Simulation summary

When a Ga atom (bonded to 5 O at 1.86 to 2.29 Å) in a-InGaZnO4 at a low density of 5.53 g/cm³ (pristine, quenched model 3) is calculated with LAK on r2SCAN geometries (remark: such values missed their lab check; a learned potential made the glass), the ⁷¹Ga quadrupole coupling constant (C_Q) is -24.9 MHz.
When a Ga atom (bonded to 4 O; 3.30 Å from the defect) at an O vacancy (charge 0; the missing O was bonded to 3 Ga; nearest metals Ga at 1.5 Å, Ga at 1.6 Å, Ga at 2.5 Å, Ga at 3.3 Å and Ga at 3.3 Å) in non-crystalline Ga2O3 is calculated with LAK on r2SCAN geometries (remark: such values missed their lab check; a learned potential made the glass; the sign means little, as η is near 1), the ⁷¹Ga quadrupole coupling constant (C_Q) is 10.7 MHz.